r²SCAN run on AgSbO3 (Pmma) finished: shear modulus G = 43 GPa, elastic modulus = 118 GPa
r²SCAN+U run on BaNiAs2O7 (P2_1/c) finished: shear modulus G = 33 GPa, elastic modulus = 82 GPa
r²SCAN+rVV10 run on In6Sb2As3P (P1) finished: shear modulus G = 27 GPa, elastic modulus = 69 GPa
r²SCAN+rVV10 run on CsInSe2 (C2/c) finished: shear modulus G = 10 GPa, elastic modulus = 26 GPa